Computed values

orthorhombic Sn₂S₃(001) covered by rock-salt InTe(111) by r2SCAN+rVV10 (remark: this method failed a lab check: work of separation) → work of separation 0.35 J/m²
CsCl-type SmRh(110) covered by tetragonal Ti₃Ge(100) by r2SCAN+rVV10 → work of separation 3.00 J/m², shortest distance across 2.48 Å, contact potential 0.42 eV
hexagonal Mg₃BN₃(101̄0) covered by tetragonal HfO₂(100) by r2SCAN+rVV10 → work of separation 2.00 J/m², shortest distance across 1.98 Å, interface dipole 0.78 eV
cubic PdCu₃(110) covered by tetragonal Sn(101) by r2SCAN+rVV10 → work of separation 2.66 J/m², shortest distance across 2.59 Å, contact potential 0.04 eV
KBr(110) covered by Li(110) by r2SCAN+rVV10 (remark: this method failed a lab check: a work of adhesion's change between two substrates) → work of separation 0.34 J/m², work of adhesion (at most twice the metal's surface energy) 0.34 J/m², contact angle 112 degrees
tetragonal Sr₂TiO₄(110) covered by wurtz-kesterite Ag₂ZnSiS₄(010) by r2SCAN+rVV10 → work of separation 0.75 J/m², shortest distance across 1.93 Å, interface dipole 1.24 eV
triclinic HfZrO₄(001) [baddeleyite (001)] covered by cubic AlP(110) by r2SCAN+rVV10 → work of separation 1.33 J/m², shortest distance across 1.77 Å, interface dipole -0.12 eV
Y₂SiO₅(001) covered by Fe(110) by r2SCAN+rVV10 (remark: this method failed a lab check: a work of adhesion's change between two substrates) → work of separation 1.36 J/m², work of adhesion (at most twice the metal's surface energy) 1.36 J/m², contact angle 122 degrees
orthorhombic BaCu₂Se₂(100) covered by cubic LaP(100) by r2SCAN+rVV10 → work of separation 1.40 J/m², shortest distance across 2.16 Å, interface dipole -0.76 eV
monoclinic V₂Se₉(110) covered by fcc Pd(100) by r2SCAN+rVV10 (remark: this method failed a lab check: work of separation) → work of separation 2.18 J/m²
Ru(0001) on CdF2(110) (fluorite structure) by r2SCAN+rVV10 (remark: this method failed a lab check: a work of adhesion's change between two substrates) → work of separation 1.34 J/m², work of adhesion (at most twice the metal's surface energy) 1.34 J/m², contact angle 126 degrees
cubic GaN(110) covered by orthorhombic RuB₂(110) by r2SCAN+rVV10 (remark: this method failed a lab check: work of separation) → work of separation 2.75 J/m²
rhombohedral MgPSe₃(0001) covered by trigonal Ge₂Sb₂Te₅(0001) by r2SCAN+rVV10 → work of separation 0.23 J/m², shortest distance across 3.70 Å, interface dipole 0.02 eV
rhombohedral Ga₃PO₇(112̄0) covered by cubic MgTe₂(100) by r2SCAN+rVV10 → work of separation 1.20 J/m², shortest distance across 1.96 Å, interface dipole -0.17 eV
I4/mcm Hf2Ge(101) on Ima2 Ca2Ga2O5(110) by r2SCAN+rVV10 (remark: this method failed a lab check: work of separation) → work of separation 2.04 J/m²
cubic CdSe(110) covered by hexagonal NbN(101̄0) by r2SCAN+rVV10 (remark: this method failed a lab check: work of separation) → work of separation 0.47 J/m²
Im-3m Mo(110) on I-4 Ni3P(110) by r2SCAN+rVV10 → work of separation 4.03 J/m², shortest distance across 2.38 Å, contact potential -0.09 eV
rhombohedral GeSb₂Te₄(0001) covered by bcc Nb(110) by r2SCAN+rVV10 (remark: this method failed a lab check: work of separation) → work of separation 2.39 J/m²
Pbcm TlF(100) on R-3 ZnSnF6(01-12) by r2SCAN+rVV10 → work of separation 0.24 J/m², shortest distance across 2.90 Å, interface dipole -0.27 eV
cubic GaP(110) covered by orthorhombic GeSe(001) by r2SCAN+rVV10 → work of separation 0.62 J/m², shortest distance across 2.42 Å, interface dipole -0.62 eV
tetragonal InGaP₂(112) [zincblende (110)] covered by tetragonal AlInP₂(112) [zincblende (110)], lattice match 2 by r2SCAN+rVV10 → work of separation 1.93 J/m², shortest distance across 2.37 Å, interface dipole -0.02 eV
P63/mmc WS2(0001) on Fm-3m PbS(111) by r2SCAN+rVV10 → work of separation 0.24 J/m², shortest distance across 3.29 Å, interface dipole 0.26 eV
hexagonal V₂AlC(0001) covered by cubic LuMg(111) by r2SCAN+rVV10 → work of separation 2.89 J/m², shortest distance across 2.51 Å, contact potential -1.97 eV
MgO(001) covered by Re(0001) by r2SCAN+rVV10 (remark: this method failed a lab check: a work of adhesion's change between two substrates) → work of separation 0.87 J/m², work of adhesion (at most twice the metal's surface energy) 0.87 J/m², contact angle 137 degrees
tetragonal Cu₂ZnSnSe₄(100) covered by antifluorite Na₂O(110) by r2SCAN+rVV10 → work of separation 0.72 J/m², shortest distance across 1.86 Å, interface dipole -1.63 eV
orthorhombic Ba₃P₄(010) covered by face-centered cubic Ag(110) by r2SCAN+rVV10 (remark: this method failed a lab check: work of separation) → work of separation 0.97 J/m²
monoclinic La₂Si₂O₇(001) covered by tetragonal LaCuOS(001) by r2SCAN+rVV10 → work of separation 1.01 J/m², shortest distance across 1.88 Å, interface dipole 0.20 eV
Ti-ended PbTiO₃(100) covered by Ir(001) by r2SCAN+rVV10 (remark: this method failed a lab check: a work of adhesion's change between two substrates) → work of separation 1.84 J/m², work of adhesion (at most twice the metal's surface energy) 1.84 J/m², contact angle 119 degrees
P-4m2 HgCdTe2(001) [zincblende (100)] on P-3m1 SnSe2(0001) by r2SCAN+rVV10 → work of separation 0.24 J/m², shortest distance across 3.26 Å, interface dipole -0.24 eV
I4/mmm Th2N2Te(101) on P21/m V2O5(001) by r2SCAN+rVV10 → work of separation 0.94 J/m², shortest distance across 2.44 Å, interface dipole -3.74 eV
ZrTe₃ (2L) by r2SCAN+rVV10 (remark: this method failed a lab check: work of separation) → work of separation 0.376 J/m²
tetragonal MnO₂(100) covered by rhombohedral KLaTe₂(101̄1) by r2SCAN+rVV10 → work of separation 1.43 J/m², shortest distance across 2.14 Å, interface dipole -3.09 eV